DFT results

Sc3Pd4Ag (space group R-3m), neutral Pd vacancy (next to 3 Ag, 6 Pd and 5 Sc), 32-atom cell by r2SCAN+SOC → density of states within about 0.4 eV of the Fermi level 0.563 states/eV per atom
Co2AuAgSn4 (space group P2/m), neutral Ag vacancy, 32-atom cell by r2SCAN+rVV10 → density of states within about 0.4 eV of the Fermi level 0.627 states/eV per atom
rhombohedral Ta2PtAl3 (space group R-3m) by AM05 → density of states within about 0.4 eV of the Fermi level 0.480 states/eV per atom
Heusler ScAu2Al by r2SCAN → density of states within about 0.4 eV of the Fermi level 0.392 states/eV per atom
tetragonal Pd7GaAs2Te2 (space group I4/mmm), selenium dopant on a tellurium site, substituted fraction x = 1/4 by PBEsol → density of states within about 0.4 eV of the Fermi level 0.323 states/eV per atom
CrMn3S6 (space group R-3), neutral Mn vacancy (site 2 of 2), 30-atom cell by HSE06 → density of states within about 0.4 eV of the Fermi level 0.241 states/eV per atom, spin polarisation near the Fermi level 89.36 %, net spin moment of the cell 20 μB, largest spin moment on one atom 3.823 μB
tetragonal LaCr2Si2C (space group P4/mmm), neutral oxygen at an interstitial site, calculated in a cell of 24 atoms by BEEF-vdW → density of states within about 0.4 eV of the Fermi level 0.622 states/eV per atom, spin polarisation near the Fermi level 3.13 %, net spin moment of the cell 6.898 μB, largest spin moment on one atom 1.163 μB
hexagonal Ba2PtCuSb2 (space group P-6m2) by r2SCAN+SOC (remark: doubtful) → density of states within about 0.4 eV of the Fermi level 0.364 states/eV per atom
tetragonal W2Rh9Ga (space group P4/mmm), indium dopant on a gallium site, substituted fraction x = 1/4 by HSE06 → density of states within about 0.4 eV of the Fermi level 0.420 states/eV per atom
orthorhombic AlSi2O6 (space group C222), germanium dopant on an aluminum site, substituted fraction x = 1/4 by r2SCAN → density of states within about 0.4 eV of the Fermi level 0.553 states/eV per atom
V9W4 (space group R-3m), neutral V vacancy (6-fold site), 52-atom cell by r2SCAN+SOC → density of states within about 0.4 eV of the Fermi level 0.853 states/eV per atom
tetragonal Sr2Cu4GeP3 (space group P-4m2), neutral vacant copper site (site 2 of 3), calculated in a cell of 40 atoms by MS-B86bl → density of states within about 0.4 eV of the Fermi level 0.325 states/eV per atom
Mo3WRh8 (space group Cm) by PBEsol → density of states within about 0.4 eV of the Fermi level 0.760 states/eV per atom, shear modulus (Hill average) 158.9 GPa, Young's modulus (Hill average) 406.3 GPa, highest zone-centre vibration of the computed cell 266.9 cm⁻¹, energy of mixing from MoRh2 and WRh2 in the Cmcm structure -0.179 meV/atom, Poisson's ratio (Hill average) 0.279
ZrTiIr2Co2Zn2 (space group P-4m2), Sc substituting for Ti, 1 in 4 by PBEsol (remark: doubtful: the average over energy may be far from the value at the Fermi level itself, and can even change the other way) → density of states within about 0.4 eV of the Fermi level 0.393 states/eV per atom
A15 Ta3Au (space group Pm-3n), Ir substituting for Au, 1 in 8 by LDA → density of states within about 0.4 eV of the Fermi level 1.059 states/eV per atom
ZrCd3 (space group Pm-3m) by GAM → density of states within about 0.4 eV of the Fermi level 0.736 states/eV per atom